According to r²SCAN+rVV10, Sr<sub>2</sub>CeThP<sub>4</sub> (P2/m, no. 10) has a formation energy of -1.56 eV atom⁻¹.

At the r²SCAN level, Sr<sub>2</sub>AuGaN (P2<sub>1</sub>/m, no. 11) shows a reflectance (λ = 450 nm) of 30 %, a reflectance (λ = 550 nm) of 31 %, a reflectance (λ = 633 nm) of 39 % and a reflectance (λ = 650 nm) of 39 %.

According to r²SCAN+U, MnRhIrO<sub>6</sub> (P-31c, no. 163) has a magnetization M of 0.11 Bohr magnetons per atom.

At the r²SCAN+rVV10 level, SmYbSe<sub>3</sub> (Cmcm, no. 63) shows a minimum Yb–Se interatomic distance of 2.73 Å and a minimum Sm–Se interatomic distance of 2.88 Å.